According to GGA-PBE, the (001) surface of rock-salt TlBr (space group Fm-3m) (16.9 Å film) has an IP of 5.42 eV.